Calculated properties

an As vacancy near the interface of Al2O3 on In-terminated InAs(001), 8.2 Å into the InAs from interface 2, the lower cation-terminated (001) face of InAs against Al2O3, at a site bonded to 4 In by HSE06 (remark: one site in one model; one charge is only metastable; this method missed its lab check) => ε(+3/+1) − E_VBM, a-Al₂O₃ 1.79 eV, CTL (+3/+1) depth below the a-Al₂O₃ CBM 3.65 eV, thermodynamic charge transition level ε(+2/+1) referenced to the InAs valence band maximum -0.30 eV, E_C − E_t (+2/+1, InAs) 0.55 eV, ε(+2/+1) − E_VBM, a-Al₂O₃ 1.49 eV, CTL (+2/+1) depth below the a-Al₂O₃ CBM 3.95 eV
regular Si-O bond near the interface of SiO₂ on the polar faces of Al₀.₂₅Ga₀.₇₅N, 1.6 Å into the amorphous SiO2 from interface 1, the metal face, (0001), of Al0.25Ga0.75N against SiO2, total charge 0, reaction: Si-O + H2O → Si-OH + H-O by HSE06 (remark: one path at one site in one model; may include a change elsewhere in the stack; not checked against measurements) => reverse energy barrier 3.06 eV
amorphous oxide of In and Ga in the atomic ratio 1:5, O atom (bonded to 3 Ga; 3.81 Å from the defect) at interstitial H (charge -1; as a hydroxyl; nearest metals Ga at 2.4 Å, Ga at 2.5 Å, Ga at 2.5 Å, Ga at 2.7 Å and Ga at 2.8 Å) by r²SCAN (remark: not checked against measurements; a learned potential made the glass; metals trap two of the electrons, and in HSE06 such forms are almost never as stable as charge +1; without the cell's charged background, about 0.2 eV higher per unit of positive charge; with the core hole its sign may differ) => initial-state contribution to the O 1s binding energy shift from the average over O atoms in the defect-free film 0.03 eV, initial-state O 1s core-level binding energy shift relative to the same atom in the defect-free structure 0.03 eV
GaN, V_N-Cd_Ga, charge 0, atom: Ga with 3 N at 1.93 to 1.94 Å, 2.0 Å from the defect by PBEsol ΔSCF on r2SCAN geometries (remark: such values missed their lab check, which had only other elements) => Ga 2p core-level shift relative to the perfect crystal 0.29 eV
gaseous SeMe(NHtBu), name: (tert-butylamido)(methyl)selenium by ωB97M-V//ωB97X-D3(BJ) (remark: the ion is at best metastable) => cation relaxation energy (E_relaxed − E_neutral geometry) -0.87 eV
bixbyite In2O3 (space group Ia-3), Zr on In's site next to interstitial F, charge +1, spin 1/2, on the In site with 6 O at a mean 2.19 Å, about C1 symmetry, nucleus: O with 4 In at 2.13 to 2.23 Å, 2.62 Å from the atom with the most spin by HSE06 (remark: a lower, rearranged state exists) => net p-electron spin within the atom's projector augmented-wave sphere 0.065 electrons
amorphous InGaZnO₄ with an amorphous SiO₂ overlayer, Zn atom (bonded to 4 O at 1.88 to 2.08 Å; 2.0 Å from the defect's centre; 1.1 Å into the amorphous InGaZnO4 from the interface) at an O vacancy (charge +2; 2.2 Å into the amorphous InGaZnO4 from the interface) in a stack by HSE06 (remark: one small model of the interface; includes a wider rearrangement of the stack; an unsure alignment; the defect has rebonded away from its first site) => ground-state Zn partial charge from intrinsic atomic orbitals 1.53 e
reaction Ir(CH2CHCHCH2)(Cp)* → Ir(CH2CHCCH2)(Cp)* + H* on Ir(211) precovered with 7.7 NH per nm², lateral cell area: 1.82 nm² by harmonic transition-state theory on RPBE//rev-vdW-DF2 (remark: the barrier may be too high, as the path starts above the reactants' lowest state; may be too fast, as any rise to the separated fragments isn't counted; the reactant is unbound in this method, so this means little) => log10 k_f(200 °C) in s⁻¹ 2.5, log10 k_f(300 °C) in s⁻¹ 4.3, log10 k_f(400 °C) in s⁻¹ 5.6
hydroxylated m-HfO₂(1̄11) with terminal and bridging OH coverages of 2.3 and 2.3 nm⁻², F atom (in F3S; bonded to S; F-S 1.70 Å) of reacted SF4 (split into F3S (on O) and F (on Hf)), areal coverage of 0.76 per square nanometer by PBEsol ΔSCF on r2SCAN+rVV10 geometries (remark: its lab check passed, but had no case like this; other products may be lower) => F 1s binding energy (referenced to the vacuum level of the adsorbate-free surface, calibrated to one measured line) 689.93 eV
(101)-oriented alpha-cristobalite SiO₂ with 4.9 Q3 Si-OH surface sites per nm², band of the O-H stretch of OH bonded to Hf and Zr (one mode per cell) at the reacting site after the step Zr-O-H* + HfCl4 → Zr-O-HfCl3* + HCl (earlier: ZrCl4 binds at O-H and loses Cl as HCl, then H2O replaces the grafted group's Cl with OH, releasing HCl (three times)), A_cell = 1.6 nm² by rev-vdW-DF2 (remark: the product may have lower forms) => average bond length for the stretching mode 0.973 Å
reaction Ni(CH3N(CH3)CH2CHN(CH3)CH3)* → Ni* + CH3N(CH3)CH2CHN(CH3)CH3* on Ni/Si-terminated NiSi(010) (axes b < a < c) by rev-vdW-DF2 => TS Ni···N distance (bond cleavage) 3.40 Å, imaginary frequency of the transition state (magnitude, rigid slab) 253 cm-1, net QTAIM charge on the adsorbate in the transition state -1.03 e, ΔZPE‡ (forward) -0.08 eV
W₂N (space group I4₁/amd, no. 141), free-standing 0.43 nm thick (100) film, number of atomic layers N = 2 by PBEsol on rescaled r2SCAN geometries (remark: this method missed its lab check on elements' work functions) => workfunction ϕ 4.38 eV
SiO2 on GaN(1-100), O atom (bonded to 1 Si at 1.60 Å and 1 Ga at 1.84 Å with an angle of 129°; 2.9 Å from the defect's centre; 1.0 Å into the amorphous SiO2 from the interface) at an N vacancy (charge -1; 0.6 Å into the GaN from the interface) in a stack by HSE06 (remark: one small model of the interface) => ground-state O partial charge from intrinsic atomic orbitals -0.86 e
CH₃OH(a) → CH₂OH(a) + H(a) on the Mo(110) surface with a preadsorbed chlorine density of 8.9 atoms/nm², lateral cell area: 1.12 nm² by harmonic transition-state theory on RPBE//rev-vdW-DF2 (remark: the layer rearranges into a higher form than its reference, and a lower one may exist; the reactant is unbound in this method, so this means little) => log10 k_f(200 °C) in s⁻¹ -12.9, log10 k_f(300 °C) in s⁻¹ -8.8, log10 k_f(400 °C) in s⁻¹ -6.0
wurtzite AlN (space group P63mc), Ge on Al's site next to Li on Al's site, in its lowest form at each charge by HSE06 (remark: the spin is unsure; its two charges lie on unlike sites or axes; not checked against measurements) => charge-state transition level (1+/0) referenced to the VBM 0.64 eV, pressure dependence of the (+1/0) level above E_V, d(E_T − E_V)/dP -8 meV/GPa, d(E_C − E_T)/dp, +1/0 level 51 meV/GPa
Cl-for-N substitution at the Σ = 5 (210)[001] symmetric tilt GB in rock-salt-structured TiN, substituted for the most compressed N atom, one solute atom per 0.80 nm² of grain boundary by r²SCAN (remark: not checked against measurements; may not be fully relaxed) => segregation energy relative to a substitutional site in bulk TiN (negative = favorable segregation) 0.15 eV